| formula | system | functional | remark | shortest Mg-Mg distance within the cluster [Å] | shortest distance to a surface Ru atom [Å] | net Bader charge on the cluster [e] | net Hirshfeld spin moment on the cluster [μB] | adhesion energy against the free cluster frozen in this shape (positive if bound) [eV] |
|---|---|---|---|---|---|---|---|---|
| adsorbed Mg cluster of size n = 5 on Ru(0001) | lowest-energy flat-lying configuration | r2SCAN+rVV10 | the program warned about an electronic state | 3.05 | 2.56 | 5.58 | 0.0 | 11.56 |